- CrB-type BNi, B-site O, with 8.33% oxygen: vdW-DF-cx+U density of states N(E) averaged over approximately E$_{F}$ ± 0.4 eV 0.297 states/eV per atom